{"compound": "CuIr3Ti2Si4", "space_group": "P-4m2", "method": "r²SCAN", "compression modulus [GPa]": 187}
{"compound": "Cd6HgS3Te4", "space_group": "R3m", "method": "HSE06", "calculated lowest direct bandgap [eV]": 0.497}